Calculated properties

Cu$_{16}$GeB$_{16}$Se$_{15}$S$_{16}$ in P1, #1 / r²SCANh / volume: 15.4 Å³/atom
ordered Sn$_{0.5}$Si$_{0.5}$O$_2$ in Cmcm, #63 / PBEsol / volume: 11.8 Å³/atom